First-principles data

compound, space group, case, method, density of electronic states g(E) within roughly 0.4 eV on either side of the Fermi level [states/eV per atom]
Ti4N2PSb, No. 187, "neutral Ti-on-Sb antisite, supercell of 32 atoms", optB88-vdW, 0.583
copper zinc oxide Cu6ZnO8, No. 139, "F dopant on an O site, sublattice concentration 1/16", HSE, 0.334
strontium lanthanum nickel oxide SrLaNiO4, No. 63, -, BLYP, 0.188
Hf3C2Sb, No. 194, "neutral Hf interstitial, supercell of 36 atoms", HSEsol, 0.284